Crystal & System & Method & Remark & Result \\
\hline
SiH2(NHtBu)2 adsorbed on Mo(110), with half a layer of O in threefold hollows (2×1) & adsorbed without dissociation, 0.55/nm² & vdW-DF2 & not checked against measurements; at best metastable, as a reacted form is lower in r2SCAN+rVV10 & adsorption energy E$_{ads}$ (negative = exothermic) -1.04 eV \\
bare W(110) slab & inhibitor layer of pyridine (bound by pyridine → C5H4N* + ½ H2), 1.48 nm² supercell, coverage of 0.7 molecules/nm² & r²SCAN+rVV10 & - & Φ 4.54 eV \\